Calculated properties

ωB97M-V/SMD//B3LYP-D4 with 12 explicit outer waters gives the aqueous half-reaction [CeCl(H2O)7]³⁺ + e⁻ ⇌ [CeCl(H2O)7]²⁺ (remark: the method's mean absolute error on like measurements is 0.19 V) a standard reduction potential vs. SHE of 2.04 V. ωB97M-V/SMD//B3LYP-D4 with no outer waters and a literature proton hydration energy predicts that the aqueous half-reaction [CrF3(H2O)3] + e⁻ ⇌ [CrF3(H2O)]⁻ + 2 H2O (remark: this method missed its lab check; the method's mean absolute error on like measurements is 0.49 V; a structure keeps a stray imaginary mode) has a standard reduction potential vs. SHE of -0.67 V. r2SCAN-D4/SMD//B3LYP-D4 with 12 explicit outer waters predicts that the aqueous half-reaction [Fe(NH3)(H2O)5]³⁺ + e⁻ ⇌ [Fe(NH3)(H2O)5]²⁺ (remark: the method's mean absolute error on like measurements is 0.30 V) has a standard reduction potential vs. SHE of 0.39 V. ωB97M-V/SMD//B3LYP-D4 with no outer waters gives the aqueous half-reaction [WO2Cl2(H2O)2] + H⁺ + e⁻ ⇌ [WOCl2(OH)(H2O)2] (remark: this method missed its lab check; the method's mean absolute error on like measurements is 0.49 V) a standard reduction potential vs. SHE of 0.04 V. ωB97M-V/C-PCM//B3LYP-D4 with no outer waters and a literature proton hydration energy gives the aqueous half-reaction [CeF2(H2O)6]²⁺ + e⁻ ⇌ [CeF2(H2O)6]⁺ (remark: the same calculation in ωB97M-V/SMD missed its lab check) a standard reduction potential vs. SHE of 1.98 V. ωB97M-V/C-PCM//B3LYP-D4 with no outer waters predicts that the aqueous half-reaction [Ir(OH)2(H2O)4]²⁺ + H⁺ + e⁻ ⇌ [Ir(OH)(H2O)5]²⁺ (remark: the same calculation in ωB97M-V/SMD missed its lab check) has a standard reduction potential vs. SHE of 1.47 V. PBE0-D3(BJ)/SMD//B3LYP-D4 with no outer waters and a literature proton hydration energy predicts that the aqueous half-reaction [RuO3(OH)(H2O)] + e⁻ ⇌ [RuO3(OH)(H2O)]⁻ (remark: the same calculation in ωB97M-V/SMD missed its lab check; the method's mean absolute error on like measurements is 0.38 V) has a standard reduction potential vs. SHE of 1.24 V. LC-ωPBE-D3(BJ)/SMD//B3LYP-D4 with no outer waters gives the aqueous half-reaction [WO(OH)(H2O)4]²⁺ + H⁺ + e⁻ ⇌ [W(OH)2(H2O)4]²⁺ (remark: the same calculation in ωB97M-V/SMD missed its lab check; the method's mean absolute error on like measurements is 0.44 V) a standard reduction potential vs. SHE of -0.33 V.